DFT results

Within HISS, an YAgS2(11-20) slab (P3m1) (4.0 Å film) is found to have an E_vac − E_VBM of 6.53 eV. A neutral N interstitial in Ti6CuZn (P4/mmm) (32-atom cell) was studied in HISS, where its density of states within about 0.4 eV of the Fermi energy equals 0.784 states/eV per atom. Within HSE06 hybrid DFT, the neutral oxygen vacancy (site 5 of 6) in Bi4V2O11 (P-1) (34-atom cell) is found to have a calculated largest gap near E_F of 2.117 eV, a calculated E_gap (HOMO-LUMO) of 2.117 eV, a cell spin magnetic moment of 2 Bohr magnetons and a maximum site-projected spin moment of 1.530 Bohr magnetons. Within DD-RSH-CAM, a substitutional gallium impurity at the manganese site in MnCrF5 (C2/c) (1 in 4) (remark: doubtful) is found to have a calculated largest gap near E_F of 2.473 eV. a HfV3In2C2(11-20) slab (P3m1) (6.1 Å film) was studied in DFT (PBEsol), where its workfunction equals 3.78 eV. Within DFT (PBEsol), Pb5STe4 (Immm) is found to have a formation energy per atom of -0.39 eV per atom. Within OFR2, a substitutional rhenium impurity at the silicon site in β1-Ni3Si (12.5% Re) is found to have a density of states within about 0.4 eV of the Fermi energy of 0.662 states/eV per atom. a Ti6C2O(001) slab (P4_2/mnm) (18.3 Å film) was studied in HSE06 hybrid DFT (remark: doubtful: it includes the strain energy of another functional's geometry), where its surface energy γ equals 3.37 J m-2.